Simulation summary

r2SCAN+SOC predicts that the tetragonal PtPdGe(1 0 0) surface in P4/nmm, No. 129 (7.7-Å-thick slab) has a work function φ of 4.80 eV.

r²SCAN gives the trigonal MoNb₂ZrN₄(112̄0) surface in P3m1, No. 156 (4.5-Å-thick slab) a work function φ of 3.84 eV.

MS-PBEl gives the CrB-type GaLa(1 0 0) surface in Cmcm, No. 63 (4.5-Å-thick slab) a work function φ of 2.51 eV.

HSE predicts that the (10-10) surface of Sc2Pd3Al in P-3m1 (3.9 Å film) has a work function φ of 3.64 eV.